Calculated properties

We ran DFT (r2SCAN) on a Ga atom (bonded to 4 O at 1.81 to 1.88 Å) (the highest in coupling of 3 such) in gallium zinc oxide (amorphous, 5 Ga per 1 Zn) (defect-free, quenched sample 5) (remark: such values missed their lab check; a learned potential made the glass) and found that its quadrupole coupling C_Q of ⁷¹Ga is 22.7 MHz and its field-gradient asymmetry η is 0.74.
We ran DFT (r2SCAN) on a Ga atom (bonded to 5 O at 1.85 to 2.26 Å) in In-Ga-Zn oxide (amorphous, 1:4:1 metal atomic ratio) (defect-free, quenched sample 3) (remark: such values missed their lab check; a learned potential made the glass) and found that its quadrupole coupling C_Q of ⁷¹Ga is -17.8 MHz and its field-gradient asymmetry η is 0.41.
When a Ga atom (bonded to 4 O; 3.90 Å from the defect) at an O vacancy (charge 0; the missing O was bonded to 2 In and 2 Ga; nearest metals Ga at 1.0 Å, Ga at 2.2 Å, In at 2.2 Å, In at 2.8 Å and Ga at 3.2 Å) in indium gallium oxide (amorphous, 1 In per 5 Ga) is calculated with DFT (r2SCAN) (remark: such values missed their lab check; a learned potential made the glass; the sign means little, as η is near 1), the quadrupole coupling C_Q of ⁷¹Ga is -22.7 MHz and the field-gradient asymmetry η is 0.92.
We ran HSE06 on r²SCAN geometries on a Ga atom (with a share of the trapped electrons; neighbours O at 1.91, 1.93 and 1.94 Å; nearest metal Ga at 2.65 Å; 1.49 Å from the defect) at an O vacancy (charge 0; the missing O was bonded to 2 Ga and 1 Zn; nearest metals Ga at 1.4 Å, Ga at 1.5 Å, Zn at 2.1 Å, Zn at 3.1 Å and Ga at 3.1 Å) in gallium zinc oxide (amorphous, 2 Ga per 1 Zn) (remark: such values missed their lab check; a learned potential made the glass) and found that its quadrupole coupling C_Q of ⁷¹Ga is 25.2 MHz and its field-gradient asymmetry η is 0.49.